Task: estimate the r²SCAN result for SbTe (space group Fm-3m).
Answer: theoretical energy gap 0.0 eV

Task: estimate the HSE result for ordered Mg0.5Cd0.5SnP2 (space group I-4).
Answer: theoretical energy gap 1.7 eV

Q: What does HSE give for AgCu2PSSe3 (space group Pmn21)?
A: The theoretical energy gap is 1.6 eV.

Task: estimate the r2SCAN+rVV10 result for BiHgSbSr (space group I4/mmm).
Answer: theoretical energy gap 0.0 eV